First-principles data

Within optB86b-vdW, HfPS [P4/nmm, No. 129] is found to have a softest optical mode frequency at q = 0 (negative if unstable) of 73.39 1/cm.